Computed values

DFT (PBEsol) run on Ga₄Te₅Se (P1) finished: E_form = -0.3 eV atom⁻¹
SCAN+rVV10 run on cesium magnesium cadmium phosphide CsMg₂Cd₂P₃ (R3̄m) finished: E_form = -0.5 eV atom⁻¹
PET-OMat-S (machine-learned potential) run on Mg4PtCu (I422) finished: E_form = -0.4 eV atom⁻¹
r2SCAN+SOC run on BaZnSn (C2/m) finished: E_form = -0.5 eV atom⁻¹
DFT (PBEsol) run on copper cadmium iodide Cu₂CdI₄ (I4̄2m) finished: E_form = -0.5 eV atom⁻¹
MACE-MPA-0 (machine-learned potential) run on Mn-Sn-Ni compound Mn₂SnNi₉ (P3̄m1) finished: E_form = -0.1 eV atom⁻¹
DFT (PBEsol) run on Ga₃BP₄ (Amm2) finished: E_form = -0.3 eV atom⁻¹
DFT (PBEsol) run on Sc2CuO4 (P4/ncc) (remark: not the ground state) finished: E_form = -2.7 eV atom⁻¹
DFT (PBEsol) run on W-Ag-Ni compound WAgNi₄ (F4̄3m) finished: E_form = 0.1 eV atom⁻¹
optPBE-vdW run on ZnSiS₃ (R3̄) finished: E_form = -0.6 eV atom⁻¹
SevenNet-0 (machine-learned potential) run on TiMoSi₃C₅ (P3m1) finished: E_form = -0.1 eV atom⁻¹
rMS-RPBEl run on zinc cadmium copper oxide ZnCdCu₄O₆ (Pmm2) finished: E_form = -0.6 eV atom⁻¹
HSE06 hybrid DFT run on Cd₂Sn₂S₃Se (Cm) finished: E_form = -0.5 eV atom⁻¹
vdW-DF3-opt2 run on Ta6TeS3 (Amm2) finished: E_form = -0.6 eV atom⁻¹
DFT (PBEsol) run on CsK4CuO2S (P4/mmm) finished: E_form = -1.1 eV atom⁻¹
PET-OMAD-S (machine-learned potential) run on magnesium mercury sulfide MgHgS₂ (Pmmn) finished: E_form = -0.7 eV atom⁻¹